compound; space group; system; method; remark; result
amorphous Al2O3 film surface with an areal OH density of 7.2/nm²; -; "MoO2Cl2 adsorbed on a full inhibitor layer of trichloro(propyl)silane (bound by Si(nPr)Cl3 + H* → SiC3H7Cl2* + HCl; 2.7 per nm²), less one molecule per cell,, A = 1.11 nm² per cell"; r2SCAN+rVV10; "one patch of a glass that a learned potential made; the slab has a lower form"; "minimum O(molecule)–H(surface) distance 1.85 Å; minimum Mo(molecule)–O(surface) distance 2.19 Å; elevation of the precursor's Mo above the highest non-hydrogen atom of the undisturbed layer -1.9 Å; net molecular charge in the adsorbed state (Bader partitioning) -0.12 e"
Hf3Au2Al; Fd-3m; r2SCAN structure; r2SCAN + Boltzmann transport with a constant relaxation time; this method missed its lab check on Hall coefficients for a constant mean free path; ordinary low-field Hall coefficient RH at 295 K (negative for electrons) 5.89 ×10⁻¹⁰ m³/C
gas-phase dissociation Zr(NMe2)(OH)3⁺ → Zr(NMe2)(OH)2 + OH⁺; -; -; ωB97M-V//ωB97X-D3(BJ); not checked against measurements; dissociation energy at 0 K 10.99 eV
excess chlorine atom in a-Ru50Ta50; -; in one cell, at the highest saddle of the easiest endless path, with nearby atoms Ru 2.32, Ta 2.39, Ru 2.49, Ru 2.50, Ta 2.60, Ta 2.61 Å away, without zero-point energy; PBEsol on rescaled r2SCAN geometries; "not checked against measurements; for H in metallic glasses such barriers are mostly above the measured ones; a learned potential made the glass"; "Ea,perm (per atom, vs. Cl2 gas) 2.74 eV; diffusion activation energy 2.20 eV"
NH2 on the clean bixbyite In2O3(111) surface; -; undissociated, 0.56 molecules/nm²; rev-vdW-DF2//r2SCAN+rVV10; "not checked against measurements; a self-trapped state could be lower; the gap nearly closes, so it's sensitive to the cell and method; a bond of the surface opens"; adsorbate binding energy Eb (more negative = stronger binding) -1.79 eV
reaction TiCpCl* → Ti(Cp)* + Cl* on Si-terminated C54-TiSi2(111); -; -; RPBE//rev-vdW-DF2; -; transition-state energy relative to the adsorbed reactant 0.21 eV
reaction TiCpCl2* → TiCpCl* + Cl* on Al-terminated γ-TiAl(110); -; -; harmonic transition-state theory on rev-vdW-DF2; this method missed its lab check on barriers; "base-10 logarithm of the forward reaction rate constant in s⁻¹ at 200 °C 9.8; base-10 logarithm of the forward reaction rate constant in s⁻¹ at 300 °C 10.4; base-10 logarithm of the forward reaction rate constant in s⁻¹ at 400 °C 10.7; log₁₀(k_−1/s⁻¹), reverse step, per site with θ = 1 for each reacting adsorbate, T = 300 °C 11.3"
cleavage of chain-like *C6 into *CCCC and *C2 on the Al-terminated (110) facet of Al3Ti; -; chain-C6: a chain of bare carbon atoms; harmonic transition-state theory on RPBE//rev-vdW-DF2; -; "base-10 logarithm of the forward reaction rate constant in s⁻¹ at 200 °C 0.1; base-10 logarithm of the forward reaction rate constant in s⁻¹ at 300 °C 2.3; base-10 logarithm of the forward reaction rate constant in s⁻¹ at 400 °C 3.8; log₁₀(k_−1/s⁻¹), reverse step, per site with θ = 1 for each reacting adsorbate, T = 300 °C 6.4"
gas-phase dissociative electron attachment e⁻ + SiMe2(OH) → SiMe2 + OH⁻; -; -; PBE0-D3(BJ)//ωB97X-D3(BJ); not checked against measurements; minimum energy thermochemically required for the reaction at 0 K 2.78 eV
interstitial H in loosely packed, low-density amorphous InGaZnO4 (4.75 g/cm³); -; 168-atom cell, configuration 1; DD-PBE0; "a learned potential made the glass; the activation energy is too high, to judge by measurements"; percolation barrier for migration, referenced to the deepest site, charge +1 1.26 eV
LaRu2As2; I4/mmm; r2SCAN structure; hybrid DFT (HSE06); -; "specific Sharvin conductance, (001) plane 0.638 ×10¹⁵ S/m²; specific Sharvin conductance, (100) plane 0.384 ×10¹⁵ S/m²; specific Sharvin conductance, (110) plane 0.372 ×10¹⁵ S/m²; specific Sharvin conductance, (101) plane 0.437 ×10¹⁵ S/m²; specific Sharvin conductance, (111) plane 0.408 ×10¹⁵ S/m²"
the gas-phase reaction HN(CH3)2 + Si(OH)(OSiH3)3 → H2O + Si(OSiH3)3(N(CH3)2); -; "second reactant: a molecular model of a lone silanol; surface modeled: silica"; ωB97X-D3(BJ); -; "newly formed H–O bond distance in product 1 0.96 Å; Mayer bond order between the newly bonded H and O atoms in the first product 1.00; r_Si–N (new bond in product 2) 1.69 Å; Si–N Mayer bond order in the second product (new bond) 1.21; Hirshfeld partial charge on Si at the reaction center of the second product 0.57 e"
the Σ9 (111)/(-1-15)[1-10] asymmetric tilt grain boundary in rock-salt TiN; -; -; DFT (r2SCAN); "not checked against measurements; a lower structure may exist"; separation work 2.69 J m-2
amorphous In-Ga-Zn oxide (In:Ga:Zn = 3:1:2); -; "In atom (neighbours O at 2.05, 2.22, 2.33, 2.44 and 2.63 Å; H at 1.70 Å; nearest metal Zn at 3.05 Å; 1.7 Å from the defect) at interstitial H (charge -1; as H on metal; nearest metals In at 1.7 Å, Ga at 1.9 Å, Zn at 2.9 Å, Ga at 3.0 Å and Ga at 3.2 Å)"; HSE06 on r2SCAN geometries; "such values missed their lab check, which had only other elements; a learned potential made the glass; usually not the lowest form at this charge"; "nuclear quadrupole interaction constant C_Q(¹¹⁵In) -606 MHz; EFG asymmetry parameter η 0.28"
surface reaction CH3C(O)CHCCHC_ads → CH2C(O)CHCCHC_ads + H_ads on single-crystal Ru(0001); -; -; RPBE//rev-vdW-DF2; -; transition-state energy relative to the adsorbed reactant 0.63 eV
amorphous HfO2 film surface with an areal OH density of 6.7/nm²; -; "reaction [C5H9O2]* + Hf(NMe2)4 → NMe2* + [C5H9O2]Hf(NMe2)3* (Hf(NMe2)4 = tetrakis(dimethylamido)hafnium) at a full inhibitor layer of pivalic acid (bound by tBuCOOH + OH* → C5H9O2* + H2O; 3.3 per nm²), less one molecule per cell,, A = 1.19 nm² per cell"; r2SCAN+rVV10; "not checked against measurements; in the adsorbed product the ligand only bridges to the surface; one patch of a glass that a learned potential made"; reaction energy with the products still adsorbed, referenced to the separated reactants -0.54 eV
gas-phase reaction MgCp(NiPr2) → MgCp + NiPr2; -; -; a collision-limit estimate on ωB97M-V//PBE0-D3(BJ); not checked against measurements; "upper bound on log10(k∞/s⁻¹) at 200 °C -15.3; upper bound on log10(k∞/s⁻¹) at 300 °C -9.4; upper bound on log10(k∞/s⁻¹) at 400 °C -5.2"
wurtzite AlN with Y on 16.7% of the cation sites; -; (0001) film at -1% biaxial strain, one quasi-random Al40Y8N48 cell, single domain; r2SCAN+rVV10; this method missed its lab check; effective d33 of a film clamped by its substrate, along the film normal 5.13 pm/V
the reaction MoO(OH)I2* → MoO2I2* + H* on Mo(111); -; -; harmonic transition-state theory on optB88-vdW//rev-vdW-DF2; "the same calculation in rev-vdW-DF2 missed its lab check on barriers; a bond is so stretched that an adsorbate may be little more than its pieces; the barrier may be far too high, as the path may not begin at the reactant's lowest pose"; log₁₀(k_−1/s⁻¹), reverse step, per site with θ = 1 for each reacting adsorbate, T = 300 °C -8.4
intermediate in the aqueous cleavage of the Si-N bond of Si(NHSiH3)3-NH2 (a cluster model of silicon nitride) by F⁻ with NH4⁺; -; "3 further explicit waters, etchant at 1 mol/L, its parts already together, associative path; at this point: adduct"; B3LYP-D4/C-PCM; -; "Si(central)–N(leaving) bond length 1.975 Å; internuclear separation R(Si–F) of the new bond 1.755 Å; ∠(new ligand–central atom–leaving group) 180 deg"
attack of H2SO4(aq) that breaks the Si–N bond of Si(NH2)3-NHSiH3 (a cluster representing silicon nitride); -; extra explicit H2O: 3, etchant: 1 mol/L, preassociated, mechanism: associative; PBE0-D3(BJ)/SMD//B3LYP-D4; "this method missed its lab check; the change with temperature is unreliable; probably overstates the barrier, as another protonated group would leave first; ωB97M-V's Si-N barriers are far below those from measured etch rates"; "log10(k_Eyring/s⁻¹) per bond at 80 °C with 1 mol/L pre-associated etchant 4.1; log10(k_Eyring/s⁻¹) per bond at 160 °C with 1 mol/L pre-associated etchant 5.7"
bilayer of H-WSTe (Te-W-S from the bottom) on WSe2 sliding from AbA BaB to AbA CbC stacking; -; sites labeled bottom to top, uppercase for anions and lowercase for cations, strained to the same lattice parameter; DFT-LDA; not checked against measurements; "lattice const. 3.276 Å; change in the vacuum-to-vacuum electric potential difference, top minus bottom 20.3 mV; switchable out-of-plane polarization P_2D (half the absolute change in dipole per area) 0.090 pC/m; energy barrier along the sliding pathway from the AbA BaB-stacked structure 54.60 meV per unit cell; barrier height per area ΔE/A for sliding out of AbA BaB stacking 5.876 meV/Å^2; sliding energy barrier from AbA CbC stacking 0.31 meV per unit cell"
amorphous SiO2 surface model (OH coverage = 4.1 nm⁻²); -; gain peak (mostly the antisymmetric C-H stretch of CH2 bonded to C and Si) in the infrared difference spectrum (after less before, reacting groups only, field normal to the surface, 20 cm-1 line width) of the step O-H* + Si(nPr)Cl3 → O-Si(nPr)Cl2* + HCl, in-plane cell area of 1.5 nm²; r2SCAN+rVV10; "such values missed their lab check in r2SCAN+rVV10; one small patch, and a learned potential made the glass; the product may have lower forms"; ω_harm 3058 cm-1
zinc blende gallium(III) arsenide; F-43m; Pb_Ga, 1×10²⁰ cm⁻³ of defects in the +1 charge state, neglecting phonon-carrier scattering; r2SCAN + T-matrix and Boltzmann transport; "this method missed its lab check on dopants that give free carriers; the defect's scattering is probably a little low"; "κL at 200 K 33.2 W/m-K; κL at 400 K 18.9 W/m-K; κL at 600 K 13.1 W/m-K"